## Cr3Si-type Mo3Sn
r2SCAN+D3(BJ)-ATM+SOC results
density of states within about 0.4 eV of the Fermi energy: 0.551 states/eV per atom

## (100)-oriented Ca2PtO4 surface (No. 55), 5.7 Å thin film
HSE06 results
calculated VBM–CBM gap: 1.4 eV

## In3Al2As3Sb2 (No. 44)
PET-MAD-S 1.6+D3(BJ) (machine-learned potential) results
lowest zone-centre optic mode frequency (negative when imaginary): 40.50 cm-1

## TiV3S8 (No. 71)
HSE06 results
density of states within about 0.4 eV of the Fermi energy: 0.408 states/eV per atom

## Mo3CrC4 (No. 44)
r2SCAN results
unit cell dimension a: 2.878 Å
unit cell dimension b: 11.07 Å
unit cell dimension c: 4.968 Å
mass density: 8.135 g cm⁻³
avg. NN distance rNN: 2.131 Å
separation of the closest pair of atoms: 2.116 Å

## ScMnPt2 (No. 123), neutral Sc vacancy (V_{Sc}), 32-atom host supercell
PBEsol+DMFT results
long-time d-shell moment in the paramagnet (maximum over sites): 3.901 μB
largest instantaneous d-shell magnetic moment: 4.001 μB

## (010)-oriented In2GaP2As surface (No. 8), 4.1 Å thin film
PBEsol results
electron affinity: 3.7 eV

## CrTa2NbC4 (No. 160), Nb-site Sn (Sn_{Nb}), 1 out of 4
OFR2 results
remark: doubtful: it includes the strain energy of another functional's geometry
substitution energy E_sub: 5.7 eV

## PbSnS2, (10-10) film, about 8 Å thick ({211} on the underlying cubic axes), with Sr for the outermost Pb
r2SCAN results
electron affinity: 2.7 eV

## Zr2MoSi6 (C222), (001) surface, 13.4 Å film
HISS+SOC results
calculated VBM–CBM gap: 0.0 eV

## CrB-type YSi (Cmcm), (001) surface, 11.4 Å film
PBEsol results
workfunction: 3.3 eV

## HfNi2Cu (I4/mmm)
PBEsol results
C13: 145.3 GPa
C33: 267.5 GPa
C44: 94.65 GPa
ν_VRH: 0.319
polycrystalline longitudinal elastic wave velocity vl: 4.973 km/s
isotropic aggregate VS: 2.566 km/s

## (10-10)-oriented CaIrSn surface (No. 189), 12.4 Å thin film
MS0 results
remark: doubtful: it includes the strain energy of another functional's geometry
E_surf: 1.2 J/m²

## shandite-type Co3Sn2Se2, neutral Se vacancy (V_{Se}), 28-atom supercell, referenced to the pure elements
r2SCAN results
defect formation energy: 1.8 eV

## SrCaAg2As2 (P-3m1), (11-20) surface, 11.1 Å film
r2SCAN results
calculated direct band gap: 0.270 eV

## layered perovskite potassium tetrafluorozincate
r2SCAN results
ΔEf: -2.9 eV per atom